Simulation summary

Crystal & System & Method & Result \\
\hline
pristine W(110) & reaction Hf(NMe2)4 → C8H23HfN4* + H* (by C-H scission; Hf(NMe2)4 = tetrakis(dimethylamido)hafnium) at a full inhibitor layer of butyl(dimethylamino)dimethylsilane (bound by SiMe2(nBu)(NMe2) → SiC8H20N* + ½ H2; 2.0 per nm²), less one molecule per cell,, lateral cell area: 1.48 nm² & r2SCAN+rVV10 & reacting C-H distance at the transition state 1.56 Å; reacting H-W distance at the transition state 1.86 Å; reacting C-W distance at the transition state 2.33 Å \\
pristine Ru(0001) & reaction HfCp(NMe2)3 → C11H22HfN3* + H* (by C-H scission; HfCp(NMe2)3 = (cyclopentadienyl)tris(dimethylamido)hafnium) at a full inhibitor layer of 1,2,4-triazole (bound by triazole → C2H3N3*; 3.8 per nm²), lateral cell area: 1.57 nm² & r2SCAN+rVV10 & reacting C-H distance at the transition state 1.83 Å; reacting H-Ru distance at the transition state 1.72 Å; reacting C-Ru distance at the transition state 2.62 Å \\